With PBEsol on rescaled r2SCAN geometries, we obtain for an isolated [100] nanowire with a diameter of 0.76 nm, made of W [No. 229] (9 atoms in one repeat length) (remark: not checked against measurements) an excess energy with respect to bulk at 0 K of 1.971 eV per atom and a (E − E_bulk)/A at 0 K (A the nominal surface area) of 3.79 J m-2.
Calculations on the (1 0 1) TiSi surface [No. 62] (outer planes as cut: Si/Si/TiSi/Ti at depths of 0.0/0.8/1.2/2.2 Å, axes: 6.5 × 3.6 × 5.0 Å) with r2SCAN+rVV10//rev-vdW-DF2 (remark: not checked against measurements) yield an electron work function of 5.10 eV.